DFT results

RPBE run on CoRhGe2(101) surface [Pmn2_1, no. 31] (remark: relaxed again to a volume 9% larger than its try's) finished: energy of hydrogen adsorption with the revised Perdew–Burke–Ernzerhof (RPBE) functional = -0.30 eV, energy of sulfur adsorption with the revised Perdew–Burke–Ernzerhof (RPBE) functional = -0.92 eV, ΔE_H* − ΔE_S* (RPBE) = 0.62 eV
DFT (PBEsol) run on Na2Hf3N4 [R-3m, no. 166] finished: bulk modulus K = 91 GPa